DFT results

hybrid DFT (HSE06) run on MoCo2 (P63/mmc), (10-10) surface, 4.0 Å film finished: net spin moment = 1.11 Bohr magnetons per atom
N12 run on Cu1 Sb2 U1 (No. 129) finished: net spin moment = 0.61 Bohr magnetons per atom
DFT (PBEsol) run on dihafnium silicide, (101̄0)-oriented slab, ~12 Å thick, outermost Hf replaced by Ti finished: net spin moment = 0.08 Bohr magnetons per atom
DFT-LDA run on Co2 Pd1 Sc3 (No. 123) finished: net spin moment = 0.05 Bohr magnetons per atom
HISS run on KIrF6 (R-3m), (11-20) surface, 15.2 Å film finished: net spin moment = 0.25 Bohr magnetons per atom
DFT (PBEsol) run on Ni5 Ru1 (No. 59), (010) surface, film thickness 15.0 Å finished: net spin moment = 0.26 Bohr magnetons per atom
DFT (r2SCAN) run on Co1 Fe6 Mn2 (No. 148) (remark: doubtful: the cell isn't fully relaxed) finished: net spin moment = 2.64 Bohr magnetons per atom
DFT (r2SCAN) run on Cl6 Re1 Tl2 (No. 225), (111) surface, film thickness 22.5 Å (remark: not the ground state) finished: net spin moment = 0.33 Bohr magnetons per atom